Within EDIP (force field), SiC (space group No. 156) is found to have an E − E(P63mc) of 0.00 meV per atom.

Within PET-OMat-S (machine-learned potential), zinc blende MgSe (space group No. 216) is found to have an E − E(P63mc) of 0.53 meV per atom.

Within MACE-MPA-0 (machine-learned potential), zinc blende SnC (space group No. 216) is found to have an E − E(P63mc) of -2.02 meV per atom.

Within Stillinger-Weber (force field), wurtzite CdS (B4-type starting model) is found to have an E − E(P63mc) of -0.01 meV per atom.

Within r²SCAN, wurtzite ZnS (space group No. 186) (B4-type starting model) is found to have an E − E(P63mc) of 1.30 meV per atom.

WN (space group No. 186) (B4-type starting model) was studied in RPBE (remark: doubtful: it includes the strain energy of another functional's geometry), where its E − E(P63mc) equals 85.31 meV per atom.

Within LDA, gamma-AgI (remark: doubtful: it includes the strain energy of another functional's geometry) is found to have an E − E(P63mc) of 15.27 meV per atom.

Within MACE-MPA-0 (machine-learned potential), GaTe (space group R3m) (remark: doubtful: it includes the strain energy of another functional's geometry) is found to have an E − E(P63mc) of -0.09 meV per atom.

Within PBE+D3(BJ)+SOC, SnS2 (space group No. 194) (remark: doubtful: it includes the strain energy of another functional's geometry) is found to have an E − E(P63mc) of 277.9 meV per atom.

MoN (space group P63/mmc) was studied in SevenNet-0 (machine-learned potential), where its E − E(P63mc) equals 38.93 meV per atom.